First-principles data

* ScBiSe3 (space group P21/m): LDA calculated VBM–CBM gap 0.74 eV
* pyrochlore yttrium hafnate: r2SCAN+D3(BJ) formation enthalpy -3.88 eV/atom
* Si3GeS4Se4 (space group Imm2): HSE06+D3(BJ) calculated VBM–CBM gap 2.34 eV
* In2Ga2PAs3 (space group R3m): optPBE-vdW volume per atom 26.3 Å3/atom